Computed values

Crystal & Symmetry & Method & Theoretical smallest direct gap [eV] \\
\hline
LiV(OH)6 & R3 & r2SCAN+U+rVV10 & 2.05 \\
Li5SiN3 & C2221 & hybrid DFT (HSE06) & 4.74 \\
Cs2TlLuF6 & Fm-3m, No. 225 & hybrid DFT (HSE06) & 6.23 \\
RbLuCdF6 & P-6, No. 174 & hybrid DFT (HSE06) & 7.20 \\